Crystal & Space group & System & Functional & Result \\
\hline
HfN & Fm-3m, no. 225 & molybdenum atoms randomly occupying hafnium lattice sites, 2.9 defects per 100 lattice sites, i.e. 6% of the Hf sublattice & DFT (PBEsol) & typical spacing from one molybdenum atom to the closest other molybdenum atom 4.82 Å; typical nearest-neighbor distance from Mo to Hf 3.03 Å; typical nearest-neighbor distance from Mo to N 2.24 Å; typical spacing from one hafnium atom to the closest other hafnium atom 3.13 Å; typical nearest-neighbor distance from Hf to N 2.22 Å; typical spacing from one nitrogen atom to the closest other nitrogen atom 3.12 Å \\
Mo₃Al₈ & C2/m, no. 12 & aluminum atoms randomly occupying molybdenum lattice sites, 6.1 defects per 100 lattice sites, i.e. 22% of the Mo sublattice & DFT (PBEsol) & typical spacing from one molybdenum atom to the closest other molybdenum atom 3.36 Å; typical nearest-neighbor distance from Mo to Al 2.60 Å; typical spacing from one aluminum atom to the closest other aluminum atom 2.67 Å \\